Crystal & Space group & Method & Signed inversion gap at the r2SCAN level (positive if normal, negative if inverted) [eV] \\
\hline
NaLiS & P4/nmm & r2SCAN with spin-orbit coupling & 3.92 \\
cubic TaTcOsGe & F$\bar{4}$3m & r2SCAN with spin-orbit coupling & -0.05 \\
rhombohedral As$_2$TeSe$_2$ & R$\bar{3}$m & r2SCAN with spin-orbit coupling & -1.10 \\
AgAsSe & Pnma & r2SCAN with spin-orbit coupling & -0.30 \\
orthorhombic LiTa$_3$N$_4$ & Pmma & r2SCAN with spin-orbit coupling & -1.23 \\
monoclinic Bi$_2$PoTeS & P2$_1$/m & r2SCAN with spin-orbit coupling & -0.63 \\
Mg3W7N12 & P-31m & r2SCAN with spin-orbit coupling & -0.17 \\
tetragonal MgZnSb$_2$ & P4/nmm & r2SCAN with spin-orbit coupling & -0.09 \\
orthorhombic SrCa$_3$Pb$_2$Sn$_2$Po$_6$Te$_2$ & Fmmm & r2SCAN with spin-orbit coupling & -0.55 \\
rhombohedral indium antimonide & R$\bar{3}$m & r2SCAN with spin-orbit coupling & -0.14 \\
orthorhombic CaMgPb & Pnma & r2SCAN with spin-orbit coupling & 0.63 \\
rhombohedral La$_2$GeS & R$\bar{3}$m & r2SCAN with spin-orbit coupling & -0.40 \\
rhombohedral RuHg$_3$Sn & R$\bar{3}$m & r2SCAN with spin-orbit coupling & 1.09 \\